At the RPBE on rescaled r2SCAN geometries level, a freestanding 1.1 nm thick membrane with (100) surface orientation, made of molybdenum (Mo) [Im3̄m] (7 atomic layers thick, top surface covered by an ordered hydrogen overlayer at 10.1 atoms nm⁻², T = 300 K, current ∥ [011]) (remark: not checked against measurements; for the clean film: functionals differ widely on its moments) shows a G_bal/G_bal,clean along the same crystal direction of 0.840.
According to hybrid DFT (HSE06), P_Se in free-standing monolayer InSe has a most positive stable charge state of 1 e and a smallest stable q (signed) of -1 e.
At the DD-RSH-CAM level, Er on the Ge site in zinc-blende Ge0.5Si0.5 [F-43m] (remark: not converged with the cell's size; a charge may not be stable; this method missed its lab check on levels) shows a zero-phonon transition energy for electron capture by the q = 0 defect of 0.77 eV, a relaxation energy for electron capture in charge state 0 of 0.26 eV, an average phonon energy for electron capture in charge state 0 of 22 meV, a lower limit of the Huang-Rhys parameter for electron capture at q = 0 of 11.9, a classical barrier for nonradiative electron capture in the 0 charge state of 0.24 eV and a vertical emission energy for radiative electron capture by the 0 state of 0.51 eV.
According to r2SCAN+rVV10, a free-standing (001) film of 6 cation layers cut from polar orthorhombic (Pca21) HfO2 (polar axis c, with 1 × (O replaced by NH) on each face per 26 Å² cell, faces named by its polarization as cut) (remark: not checked against measurements; the film left that phase as it relaxed, and what it became depends on the search; sensitive to the arrangement of H) has a vacuum level of the positively polarized surface relative to the negatively polarized surface of 0.00 eV.
According to HSE06 on r2SCAN geometries, an In atom (bonded to 5 O at 2.07 to 2.25 Å) in amorphous InGaZnO_x (In/Ga/Zn molar ratio 2/1/1) (melt-quench model no. 4, without defects) (remark: such values missed their lab check, which had only other elements; a learned potential made the glass) has a ¹¹⁵In quadrupolar coupling constant C_Q of -136 MHz.
According to LAK ΔSCF on r2SCAN geometries, an In atom (with a share of the trapped electrons; neighbours O at 2.13, 2.31, 2.35 and 2.35 Å; nearest metal Zn at 2.99 Å; 1.78 Å from the defect) at an O vacancy (charge 0; the missing O was bonded to 3 In and 1 Zn; nearest metals In at 1.8 Å, Zn at 1.8 Å, In at 2.5 Å, In at 3.1 Å and Zn at 3.6 Å) in amorphous InGaZnO_x (In/Ga/Zn molar ratio 4/2/3) (remark: not checked against measurements; a learned potential made the glass) has an In 3d XPS binding energy shift vs. the mean over In atoms in the defect-free film of -0.19 eV.
According to B2GP-PLYP-D3(BJ)//ωB97X-D3(BJ), the gas-phase dissociative ionization e⁻ + SiMe2Cl → SiMe2 + Cl⁺ + 2 e⁻ (remark: not checked against measurements) has a minimum energy thermochemically required for the reaction at 0 K of 16.70 eV.
According to r2SCAN+rVV10, one Bi atom on free-standing monolayer h-BN with a single N vacancy (where it lands from above) has a net Bader charge of Bi of 0.08 e, a μ_Bi (Hirshfeld) of 0.00 μB, a net spin moment of 0 μB and a shortest Bi-B distance of 2.31 Å.